Computed values

Crystal & Symmetry & Method & Result \\
\hline
Ti3NiPt2 & Cmmm, No. 65 & DFT (r2SCAN) & maximum spin moment within an atomic sphere 0.57 μ_B \\
CuVS2 & P63/mmc, No. 194 & DFT (r2SCAN) & Pugh ratio (K/G) 1.92; longitudinal elastic wave velocity (v_l) 5.36 km s⁻¹; speed of sound (transverse waves) 2.97 km s⁻¹; mean sound velocity v_m 3.31 km s⁻¹; T_Debye 387 K; minimum lattice contribution to the thermal conductivity 0.97 W/mK \\
CaCuGa2Al & I-4m2, No. 119 & DFT (r2SCAN) & Im ε_inter at ħω = 0.5 eV 21; Im ε_inter at ħω = 0.75 eV 23; Im ε_inter at ħω = 1 eV 19; Im ε_inter at ħω = 1.25 eV 12; Im ε_inter at ħω = 1.5 eV 10; Im ε_inter at ħω = 2 eV 20 \\
Ba2Mg3Zn2 & C2/m, No. 12 & DFT (r2SCAN) & average Bader volume per Ba atom 33.5 Å³; average Bader volume per Mg atom 18.1 Å³; average Bader volume per Zn atom 43.5 Å³ \\